Calculated properties

| compound | system | functional | mean Born dynamical charge of Al [e] | mean Born dynamical charge of Hf [e] | mean Born dynamical charge of Zr [e] | mean Born dynamical charge of O [e] | mean Born dynamical charge of H [e] |
|---|---|---|---|---|---|---|---|
| monoclinic (P21/c) Hf0.5Zr0.5O2 with Al on 6.25% of the cation sites and H on 3.12% of the anion sites | stress-free, one quasi-random Hf15Zr15Al2O62H2 cell | r2SCAN+rVV10 | 3.38 | 5.12 | 5.20 | -2.58 | -0.87 |